Computed values

With BEEF-vdW on rescaled rev-vdW-DF2 geometries, we obtain for atomic O on the Ni-terminated δ-Ni2Si(100) surface (axes b < a < c, 1.9 O atoms/nm², most stable site) (remark: the same calculation in rev-vdW-DF2 missed its lab check on pure metals; the clean slab may be magnetic) an adsorption energy Ead of oxygen with μ_O = E(H2O) − E(H2) (gas-phase molecules, Ead < 0 exothermic) of -0.27 eV.

With DFT-HSE06, we obtain for Se on O's site in ferroelectric LiTaO3 (R3c) (with the pure elements as reservoirs) (remark: not checked against measurements) a formation energy with the Fermi level at midgap of 5.35 eV, a most stable charge state with the Fermi level at midgap of 2 e, a formation energy in the +4 charge state with the Fermi level at the valence band maximum of -4.85 eV, a formation energy in the +2 charge state with the Fermi level at the valence band maximum of -0.08 eV and a formation energy in the 0 charge state with the Fermi level at the valence band maximum of 5.84 eV.

Calculations on interstitial gallium diffusion in orthorhombic ZrSi2 (zirconium disilicide) (#63) (axes c < a < b) with DFT-r2SCAN (remark: not checked against measurements) yield a migration energy along [100] of 1.03 eV, an activation energy for migration within the (010) plane of 1.06 eV, an upper bound on the barrier to 3D long-range migration, Em of 3.71 eV and a highest saddle-point energy along the Ga diffusion path relative to bulk Ga of 3.88 eV.

Calculations on an O atom (bonded to 1 In and 2 Zn; 3.81 Å from the defect) at an O vacancy (charge +2; the missing O was bonded to 2 In and 2 Zn; nearest metals In at 2.2 Å, Zn at 2.2 Å, In at 2.3 Å, Zn at 2.8 Å and Zn at 3.4 Å) in amorphous In-Zn oxide (In:Zn = 1:2) with DFT-r2SCAN (remark: such values missed their lab check; a learned potential made the glass) yield a C_Q (e²qQ/h) of ¹⁷O of 4.45 MHz and an EFG asymmetry parameter η of 0.10.

With DD-PBE0 on HSE06 geometries, we obtain for a nitrogen dopant on an oxygen site complexed with a chlorine dopant on an oxygen site (NO–ClO) in monoclinic zirconium dioxide (#14) (charge +1, spin 1/2, on the O site with 3 Zr at a mean 2.09 Å and the O site with 3 Zr at a mean 2.09 Å, about C1 symmetry, nucleus: Zr with 5 O at 2.05 to 2.19 Å, 1 N at 2.23 Å and 1 Cl at 2.45 Å, 2.23 Å from the atom with the most spin) (remark: this charge is never the stable one; the isotropic part is numerically unsure by about 3 MHz; the isotropic part lacks core polarization) an isotropic hyperfine parameter a for zirconium-91 of 9.43 MHz.

With LAK ΔSCF on r²SCAN geometries, we obtain for an O atom (of a hydroxyl; neighbours Ga at 1.93 Å (which has 5 O), In at 2.41 Å (7 O); H at 0.971 Å; 0.97 Å from the defect) at interstitial H (charge +1; as a hydroxyl; nearest metals Ga at 2.3 Å, In at 2.7 Å, Ga at 3.1 Å, In at 3.3 Å and Ga at 3.3 Å) in amorphous In-Ga oxide (In:Ga = 1:2) (remark: a learned potential made the glass; without the cell's charged background, about 0.2 eV higher per unit of positive charge) an O 1s chemical shift in binding energy, referenced to the average of all O sites in the defect-free film of 1.89 eV.

Calculations on the reaction Ti(CH3CH(CH3)O)4* → Ti(CH3CH(CH3)O)3(CH3C(CH3)O)* + H* on Si-terminated C54-TiSi2(111) precovered with 7.7 CH3 per nm² (1.82 nm² cell) with r²SCAN+rVV10//rev-vdW-DF2 (remark: the same calculation in rev-vdW-DF2 missed its lab check on clean surfaces' barriers; the surface itself rearranges; an adsorbed state may be short-lived; a lower path may have been missed) yield an activation energy (Ea) relative to the adsorbed reactant state of 2.17 eV.

With DFT-r2SCAN, we obtain for PdSi (Pnma) (MnP-type structure, axes b < a < c, in tension along [100], other stresses relaxed) (remark: not checked against measurements; in r2SCAN an instability sets in before the peak) an engineering strain corresponding to the ideal tensile strength of 17.5 %.

Calculations on HfO2:Lu (6.25 cat%) in the monoclinic P21/c phase with compensating V_O on 1.56% of sites (clamped to the polar phase's (001) plane at -2% biaxial strain, in its own lowest orientation, one quasi-random Hf30Lu2O63 cell) with r²SCAN+rVV10 yield a mass per unit volume of 10.406 g/cm³ and an ω_eff of the polar phonons of 362 cm-1.

Calculations on the band of the antisymmetric C-H stretch of CH3 bonded to Si (6 modes per cell) at the reacting site after the step SiMe3(NMe2) → SiMe3* + NMe2* on bare (110) surface of InAs (1.6 nm² cell) with r²SCAN+rVV10 (remark: the product may have lower forms) yield an intensity-weighted mean harmonic frequency of 3084 cm-1, an anharmonicity-corrected wavenumber (Morse model) of 2955 cm-1 and a harmonic wavenumber with deuterium substituted for hydrogen of 2281 cm-1.

Calculations on the AlSb cluster model AlCl2(H2O)-SbH2 in the intermediate state of its Al–Sb bond-breaking reaction with OH⁻ in water (3 further explicit waters, etchant at 1 mol/L, hydrolysis; at this point: with the bond broken and no new group other than water on the metal) with ωB97M-V/SMD//B3LYP-D4 yield a central Al atomic charge (IAO) of 1.25 e and an IAO-derived partial atomic charge on the Sb being displaced of -0.51 e.

With DFT-HSE06, we obtain for an oxygen vacancy complexed with a fluorine dopant on an oxygen site (VO–FO) in wurtzite beryllia (in its lowest form at each charge) (remark: its two charges lie on unlike sites or axes; not checked against measurements) a CTL (0/-1) referenced to the valence band edge, cell volume changed hydrostatically by -1.5% of 7.434 eV, a CTL (0/-1) referenced to the valence band edge, cell volume changed hydrostatically by +1.5% of 7.319 eV, a (0/-1) charge transition level above the VBM at +2% biaxial strain in the (001) plane of 7.570 eV, an ε(0/-1) − E_VBM for the lowest-energy orientation under [100] uniaxial stress at -1% strain of 7.379 eV and an ε(0/-1) − E_VBM for the lowest-energy orientation under [100] uniaxial stress at +1% strain of 7.461 eV.

Calculations on an Sn atom inserted into amorphous W36Si14N50 (relaxed from the largest voids, mean over sites) with RPBE on r²SCAN geometries (remark: not checked against measurements; a learned potential made the glass; an estimate, as the glass settled further at some sites) yield a heat of solution relative to bulk Sn of 1.28 eV.

Calculations on diffusion of the O self-interstitial along the (-101) twin boundary in monoclinic HfO2 (charge -2) with DD-PBE0 (remark: the same calculation in r2SCAN missed its lab check; no finite-size charge correction; may depend on the cell's width) yield a migration energy along [010] of 1.72 eV and a migration barrier along the easiest direction, referenced to bulk of 0.88 eV.

With PBEsol ΔSCF on HSE06 geometries, we obtain for an added O atom (bonded to 2 Si at 1.60 to 1.62 Å with an angle of 125°; 0.7 Å into the amorphous SiO2 from the interface) at a Si dangling bond (backed by two N and one O) with added O (charge -1; 0.1 Å into the amorphous Si3N4 from the interface) in a stack of layer of SiO2 on top of Si3N4 (remark: atoms' shifts narrowly missed their lab check; one small model of the interface; a lower structure may be missing) an O 1s CLS vs. mean BE inside defect-free a-SiO2 of -0.82 eV, an initial-state part of ΔEB(O 1s) w.r.t. the mean EB of interior sites in amorphous SiO2 with the defect absent of -0.54 eV and a final-state contribution to the O 1s core-level shift relative to the mean line inside defect-free amorphous SiO2 of -0.28 eV.

Calculations on an interstitial lithium atom complexed with a carbon dopant on a silicon site (Li_i–C_Si) in quartz (silicon dioxide) (#154) (charge 0, spin 1/2, about C1 symmetry, nucleus: Si with 4 O at 1.61 to 1.64 Å, 2.66 Å from the atom with the most spin) with DFT-HSE06 (remark: the isotropic part lacks core polarization) yield an A_iso(²⁹Si) of -12.0 MHz and a b(²⁹Si) (A∥ = a + 2b) of -1.88 MHz.